Task: estimate the r2SCAN result for a (11-20) slab of rhombohedral CuPt2Co [No. 160] (8.0 Å thick film).
Answer: γ_surf 2.06 J/m^2

Task: estimate the r2SCAN result for the (001) surface of NbCo [Pnma] (10.0 Å film).
Answer: DOS near EF (about ±0.2 eV) 0.752 states/eV per atom

Q: What does r2SCAN+D3(BJ)-ATM give for a N atom occupying an O lattice site (site 7 of 9) in monoclinic LuYO3 [No. 8] (sublattice concentration 1/18)?
A: The substitutional energy is 5.79 eV.

Q: What does revTPSS give for monoclinic Pt4WMoSi6 [No. 6]?
A: The DOS near EF (about ±0.4 eV) is 0.215 states/eV per atom.

Task: estimate the HISS result for the (110) surface of B2PAs [I-42d] (8.2 Å film).
Answer: CBM depth below vacuum 4.58 eV

Q: What does M05-2X give for monoclinic ZnHg2Mg2S5 [No. 8]?
A: The computed widest band gap in the vicinity of the Fermi level is 4.549 eV and the computed highest occupied to lowest unoccupied eigenvalue gap is 4.549 eV.

Task: estimate the r2SCAN result for a (100) slab of monoclinic Pt8Fe2Mn [No. 12] (13.3 Å thick film).
Answer: DOS near EF (about ±0.2 eV) 0.717 states/eV per atom, spin polarization ratio near the Fermi energy -27.44 % and largest local magnetic moment (spin contribution) 4.138 Bohr magnetons

Q: What does r2SCAN+rVV10 give for the (001) surface of CaCo4Sn6 [I-42m] (4.6 Å film)?
A: The γ_surf is 1.40 J/m^2.

Task: estimate the LDA result for a (010) slab of orthorhombic Cu5Ag [No. 65] (16.4 Å thick film) (remark: doubtful: it includes the strain energy of another functional's geometry).
Answer: γ_surf 2.38 J/m^2

Q: What does PBEsol give for mcbirneyite (copper(II) orthovanadate)?
A: The DOS near EF (about ±0.4 eV) is 0.319 states/eV per atom and the largest local magnetic moment (spin contribution) is 0.505 Bohr magnetons.

Task: estimate the optB88-vdW result for a P atom occupying a N lattice site (site 5 of 8) in monoclinic In3Sc4YN8 [No. 6] (sublattice concentration 1/16) (remark: doubtful: it includes the strain energy of another functional's geometry).
Answer: substitutional energy 2.80 eV

Task: estimate the r2SCAN+D3(BJ)-ATM result for a neutral O interstitial in Ba8RhPt3 [R-3m] (24-atom cell, from the pure elements).
Answer: formation enthalpy -4.23 eV

Task: estimate the SG4 result for a (100) film of ThPd2Ge2 (about 8 Å thick).
Answer: computed band gap Eg 0.00 eV

Task: estimate the PET-OMat-S (machine-learned potential) result for trigonal Cr3Mo5N8 [No. 156].
Answer: heat of formation -0.51 eV per atom

Task: estimate the DD-r2SCANH result for a Na atom occupying a Cs lattice site in rhombohedral Au3K2CsSb2 [No. 166] (sublattice concentration 1/4).
Answer: computed widest band gap in the vicinity of the Fermi level 1.667 eV and computed highest occupied to lowest unoccupied eigenvalue gap 1.667 eV

Task: estimate the r2SCAN+D3(BJ)-ATM result for hexagonal Ti5P3 [No. 193].
Answer: DOS near EF (about ±0.4 eV) 0.787 states/eV per atom

Task: estimate the r2SCAN+D3(BJ) result for rhombohedral Al2NP [No. 160].
Answer: cell parameter a 3.441 Å and unit-cell parameter c 17.32 Å

Task: estimate the r2SCAN result for a neutral Mn-on-V antisite in TaV2Mn3 [P4/mmm] (24-atom cell) (remark: doubtful: the cells may be in different spin or electronic states, so their differences needn't come from the stated change).
Answer: DOS near EF (about ±0.4 eV) 0.542 states/eV per atom, spin polarization ratio near the Fermi energy -4.48 %, cell spin magnetic moment 7.729 Bohr magnetons and largest local magnetic moment (spin contribution) 3.267 Bohr magnetons

Task: estimate the r2SCAN+SOC result for Mg3La3PdIn2 [P-62m].
Answer: DOS near EF (about ±0.2 eV) 0.834 states/eV per atom

Q: What does LDA give for a neutral Ta antisite on the Mg site in rhombohedral Ta3TiMg3N8 [No. 166] (30-atom host supercell, chemical potentials taken from the elemental phases) (remark: doubtful: it includes the strain energy of another functional's geometry)?
A: The formation enthalpy is -0.99 eV.

Task: estimate the MACE-MPA-0 (machine-learned potential) result for triclinic RbSbS2 [No. 2] (remark: without LO-TO splitting).
Answer: highest Γ-point phonon frequency 327 cm-1

Q: What does HSE06 give for a Sc atom occupying a Ti lattice site in monoclinic MoTiHfSi6 [No. 3] (sublattice concentration 1/4)?
A: The substitutional energy is 0.79 eV.

Task: estimate the LDA result for tetragonal Cu5RuTi6 [No. 99].
Answer: DOS near EF (about ±0.4 eV) 0.734 states/eV per atom

Task: estimate the vdW-DF result for a neutral Ga vacancy in MgV2Ga4 [I4/mmm] (28-atom cell).
Answer: DOS near EF (about ±0.4 eV) 0.619 states/eV per atom

Q: What does LDA give for rhombohedral Sr3BaLiB3N6 [No. 166]?
A: The computed band gap Eg is 2.07 eV.

Task: estimate the HSE12s result for a (0001) film of VSn2 (about 7 Å thick).
Answer: DOS near EF (about ±0.2 eV) 0.428 states/eV per atom, spin polarization ratio near the Fermi energy -28.63 % and largest local magnetic moment (spin contribution) 2.822 Bohr magnetons

Q: What does r2SCAN give for a film with its surfaces parallel to the (101) planes of CoNb2 (~10 Å thick, outermost Co replaced by Fe)?
A: The work function φ is 4.18 eV.

Q: What does N12 give for monoclinic Zn6HgMgSeSTe6 [No. 8]?
A: The volume per atom is 27.6 Å³/atom.

Task: estimate the HSE06 result for tetragonal Al5Ni2PtCo2 [No. 123] (remark: doubtful: it includes the strain energy of another functional's geometry).
Answer: heat of formation -0.67 eV per atom

Q: What does B3PW91 give for monoclinic Ag2BC11F10 [No. 8] (far configuration)?
A: The computed widest band gap in the vicinity of the Fermi level is 2.043 eV, the computed highest occupied to lowest unoccupied eigenvalue gap is 1.369 eV, the cell spin magnetic moment is 2 Bohr magnetons and the largest local magnetic moment (spin contribution) is 0.192 Bohr magnetons.

Q: What does SCAN+rVV10 give for an Al atom occupying an In lattice site (next to 1 P and 3 Sb) in monoclinic GaInPSb [No. 8] (sublattice concentration 1/9) (remark: doubtful: it includes the strain energy of another functional's geometry)?
A: The substitutional energy is -0.45 eV.

Q: What does HSEsol give for the (100) surface of RbGdTe4 [P4/nbm] (10.1 Å film)?
A: The net magnetic moment μ is 1.17 μB per atom.